DFT results

NaBa2Cu3O6 in Fmmm by DFT (r2SCAN) → electron effective mass for density of states calculations 3.3 m₀, CB effective density of states at 300 K 1.5e+20 per cm³, energy difference from the first conduction band to the next with the same spin 0.11 eV, hole effective mass 33 m₀, hole DOS mass mdh 18 m₀, effective density of states for holes at T = 300 K 2e+21 per cm³
C₇H₆Cl₂N₂S in P1̄ by r2SCAN+rVV10 → elastic tensor component C24 0.1 GPa, elastic tensor component C25 -3.0 GPa, elastic tensor component C26 0.0 GPa, elastic tensor component C34 2.5 GPa, elastic tensor component C35 -11.4 GPa, elastic tensor component C36 -0.2 GPa
Zr₂CoPdCu₂In₂ in P4̄m2 by DFT (r2SCAN) → Zr 4d PDOS at EF (states/eV/Zr atom) 0.60, Co 3d PDOS at EF (states/eV/Co atom) 0.39, Pd 4d PDOS at EF (states/eV/Pd atom) 0.089, Cu 3d PDOS at EF (states/eV/Cu atom) 0.12, In 5s PDOS at EF (states/eV/In atom) 0.010, In 5p PDOS at EF (states/eV/In atom) 0.20
Mg₄AlSn in P4/mmm by DFT (r2SCAN) → size of the Al NMR quadrupolar coupling CQ 3.51 MHz, highest Al NQR frequency 1.05 MHz, electric field gradient (EFG) Vzz at tin nuclei 2.05 ×10²¹ V/m², asymmetry parameter of the electric field gradient at Sn 0.00